Q: What does r2SCAN+rVV10 give for ordered GaP0.5Sb0.5 (space group R3m) (-1.2% (0001) biaxial strain)?
A: The energy relative to the unstrained structure is 3.369 meV atom⁻¹ and the average in-plane stress (tensile positive) is -1.902 GPa.

Task: estimate the LDA result for MgCu2SiSe4 (space group Pmn21) (+2.4% uniaxial strain along [010]).
Answer: energy relative to the unstrained structure 2.627 meV atom⁻¹ and tension-positive uniaxial stress 1.705 GPa

Task: estimate the rigid-ion Morse (force field) result for cubic BaO3Zr (-2% strain applied along the [001] axis).
Answer: energy relative to the unstrained structure 6.955 meV atom⁻¹ and tension-positive uniaxial stress -7.819 GPa

Task: estimate the PET-OMat-S+D3(BJ) (machine-learned potential) result for NSbTe (space group P2_1/c) (+2% (001) biaxial strain) (remark: doubtful: it relaxed to a cell whose proportions differ from the given one's by over 8%).
Answer: energy relative to the unstrained structure 1.008 meV atom⁻¹ and average in-plane stress (tensile positive) 0.157 GPa